DFT results

r2SCAN-D4//ωB97X-D3(BJ) run on dissociative electron ionisation of an isolated GeI₃ molecule into GeI₂⁺, atomic iodine and 2 outgoing electrons (remark: not checked against measurements) finished: reaction threshold energy from thermochemistry at 0 K = 10.04 eV
ωB97M-V//ωB97X-D3(BJ) run on the gas-phase dissociative ionization e⁻ + InF(OH) → InF + OH⁺ + 2 e⁻ (remark: not checked against measurements) finished: reaction threshold energy from thermochemistry at 0 K = 14.46 eV
r2SCAN-D4//ωB97X-D3(BJ) run on gas-phase ion-pair formation e⁻ + V(OMe)4 → V(OMe)3⁺ + OCH3⁻ + e⁻ (remark: not checked against measurements) finished: reaction threshold energy from thermochemistry at 0 K = 8.53 eV
r2SCAN-D4//ωB97X-D3(BJ) run on gas-phase dissociative electron attachment e⁻ + Ru(Me-amd)2 → Ru(Me-amd) + Me-amd⁻, Me-amd: N,N'-dimethylacetamidinato (remark: not checked against measurements; a ground state's spin is unsure) finished: reaction threshold energy from thermochemistry at 0 K = 2.93 eV